Simulation summary

r2SCAN meta-GGA run on TiNiSi-type TiPtGe(010) surface, 7.7 Å film finished: vacuum work function = 4.60 eV